Calculated properties

Calculations on w-GaN:Gd with Gd at 33.3% of cation sites ((0001) film, -2% biaxial strain, one Ga32Gd16N48 SQS) with r2SCAN (remark: not checked against measurements) yield a stiffened longitudinal acoustic velocity along c of 6.03 km/s. Calculations on the reaction BuCCH → C6H9* + H* (by C-H scission, opening one of the surface's Si-O bonds; BuCCH = 1-hexyne) on amorphous SiO2 with 4.1 OH per nm² (1.45 nm² cell) with rev-vdW-DF2//r2SCAN+rVV10 (remark: r2SCAN+rVV10 missed its lab check on barriers; a higher saddle may lie on the way; one patch of a glass that a learned potential made; the slab has a lower form) yield an activation barrier from the adsorbed state of 2.17 eV and a transition-state energy relative to the separated reactants of 1.28 eV. Calculations on AsH3 on an initially clean, non-crystalline InGaZnO4 surface (not dissociated, surface concentration 0.86E14 cm-2) with RPBE-D3//r2SCAN+rVV10 (remark: not checked against measurements; one small patch, and a learned potential made the glass) yield a binding energy to the surface (negative if bound) of -0.87 eV. With RPBE//rev-vdW-DF2, we obtain for the reaction Al(N(CH3)2)I2* → Al(N(CH3)2)I* + I* on Al-terminated γ-TiAl(110) a forward activation barrier from the adsorbed reactant of 0.03 eV and a transition-state level on the energy profile, with the gas-phase reactant as zero of -1.31 eV. With r2SCAN+rVV10, we obtain for a free-standing (10-11) film of 8 cation layers cut from hexagonal (P-3m1) La2O3 (Miller indices referred to a 3.9 × 3.9 × 6.1 Å cell, clean surface) (remark: not checked against measurements) an average Bader charge per cation in cation layer 1 from each surface, both sides averaged of 2.01 e, an average Bader charge per cation in cation layer 2 from each surface, both sides averaged of 2.08 e, an average Bader charge per cation in cation layer 3 from each surface, both sides averaged of 2.07 e and an average Bader charge per cation in cation layer 4 from each surface, both sides averaged of 2.08 e. With rev-vdW-DF2//r2SCAN+rVV10, we obtain for an inhibitor layer of 1-hexene (bound by BuCHCH2 → C6H11* + ½ H2) on pristine W(110) (simulation cell cross-section 1.48 nm²) (remark: r2SCAN+rVV10 missed its lab check on layers' densities and losses) a reaction energy per newly adsorbed molecule as the surface density rises from 0 to 0.7 molecules/nm² of -1.90 eV, a reaction energy per newly adsorbed molecule as the surface density rises from 0.7 to 1.3 molecules/nm² of -1.99 eV, a reaction energy per newly adsorbed molecule as the surface density rises from 1.3 to 2 molecules/nm² of -1.42 eV, a reaction energy per newly adsorbed molecule as the surface density rises from 2 to 2.7 molecules/nm² of -1.90 eV, a reaction energy per newly adsorbed molecule as the surface density rises from 2.7 to 3.4 molecules/nm² of -0.41 eV and a reaction energy per newly adsorbed molecule as the surface density rises from 3.4 to 4 molecules/nm² of 0.05 eV. Calculations on the reaction BH3(g) → BH2* + H* (dissociative adsorption) at the two atoms of one dimer (bare Si and bare Si) on clean Si(001)-(2×1) (periodic surface cell, 2.36 nm²) with r2SCAN+rVV10 yield a zero-point vibrational contribution to the activation energy out of the adsorbed precursor state of -0.05 eV, a difference in zero-point energy between the transition state and the separated reactants of 0.06 eV, a zero-point correction to E_ads before reaction of 0.10 eV and a change in zero-point energy from the separated reactants to the product of 0.07 eV. Calculations on the (Ge_Si–B_Si) defect complex in β-Si3N4 [No. 176] (charge -1, atom: B with 4 N at 1.58 to 1.64 Å, part of the defect) with PBEsol ΔSCF on r2SCAN geometries (remark: such values missed their lab check, which had only other elements) yield a B 1s BE shift referenced to the boron-on-silicon defect with charge -1 of -0.03 eV. With rev-vdW-DF2//r2SCAN+rVV10, we obtain for the etch step *RuCl3 + *Cl → RuCl4(g) (the Ru is an adatom, and takes Cl from the terrace) on Ru(0001) with a terrace Cl coverage of 6.0 nm⁻² (1.01 nm^2 surface supercell) (remark: not checked against measurements; a structure isn't fully relaxed; the open-shell product is less sure) a max_(i<j) (E_j − E_i) along the reaction path, including desorption of 4.91 eV. With CCSD(T)//PBE0-D3(BJ), we obtain for the gas-phase reaction ZnH(CF3) → Zn + CHF3 (remark: not checked against measurements) an enthalpy of reaction at 298 K of -40.1 kJ/mol. With PBEsol + Landauer transport, we obtain for the asymmetric 43.1° grain boundary (3 -15 5)/(13 -9 3) (Σ37) in fcc Ir (remark: the same calculation in r2SCAN missed its lab check; a form of nearly equal energy has another resistance) a RA product of 0.673 fΩ m², an electron reflection coefficient R (mean), (3 -15 5) side incidence of 58.2 %, an electron reflection coefficient R (mean), (13 -9 3) side incidence of 57.7 % and an area-normalised Landauer conductance, G/A of 0.8620 ×10¹⁵ S/m². Calculations on Ru on Ga's site in wurtzite GaN [P63mc] (net spin 3 μB at charge 0 and 4 μB at charge -1, in a metastable form at charge 0) with HISS (remark: a lower electronic state was found; the spin is unsure; such values missed their lab check) yield a relaxation energy in charge state 0, from the equilibrium geometry of charge state -1 of 0.75 eV, a Huang–Rhys factor in charge state 0, starting from the geometry of charge state -1 of 14, an effective harmonic phonon energy of the q = 0 potential energy curve in the 0/-1 configuration coordinate diagram of 48 meV, a relaxation energy in charge state -1, from the equilibrium geometry of charge state 0 of 0.80 eV, a Huang–Rhys factor in charge state -1, starting from the geometry of charge state 0 of 16 and an effective harmonic phonon energy of the q = -1 potential energy curve in the 0/-1 configuration coordinate diagram of 46 meV. With LDA, we obtain for (Be, Hf)-codoped w-AlN with Be on 4.17% and Hf on 4.17% of cation sites (0 GPa, Al44Be2Hf2N48 quasirandom supercell, single configuration) (remark: the same calculation in HSE06 missed its lab check) a calculated E_g (counting any defect levels) of 3.96 eV. Calculations on an In atom (with a share of the trapped electrons; neighbours O at 2.12, 2.21, 2.22, 2.23 and 2.23 Å; nearest metal Zn at 2.91 Å; 2.06 Å from the defect) at an O vacancy (charge 0; the missing O was bonded to 2 In and 1 Zn; nearest metals In at 1.4 Å, In at 2.1 Å, Zn at 2.2 Å, In at 3.2 Å and Zn at 3.3 Å) in amorphous In-Ga-Zn oxide (In:Ga:Zn = 5:1:3) with r2SCAN ΔSCF (remark: not checked against measurements; a learned potential made the glass) yield an In 3d core-level binding energy shift relative to the In average in the defect-free film of -0.25 eV. With transition-state theory on rev-vdW-DF2//r2SCAN+rVV10, we obtain for the reaction SiMe2(nBu)(NMe2) → SiMe2(nBu)* + NMe2* (SiMe2(nBu)(NMe2) = butyl(dimethylamino)dimethylsilane) on pristine Mo(110) (A = 1.12 nm², P = 10 Pa) (remark: this method missed its lab check on sticking probabilities; crowded by its periodic images; with estimated vibrations) a base-10 logarithm of the unimolecular rate constant from the adsorbed state in s⁻¹ at 250 °C of 7.5. With ωB97M-V//PBE0-D3(BJ), we obtain for the gas-phase reaction SeCl2 + NH3 → SeCl(NH2) + HCl (remark: not checked against measurements) an enthalpy of reaction at 298 K of 1.3 kJ/mol, a Δ_rG (298 K, 1 bar) of 3 kJ/mol, a Δ_rG (500 K, 1 bar) of 4 kJ/mol and a Δ_rG (700 K, 1 bar) of 4 kJ/mol.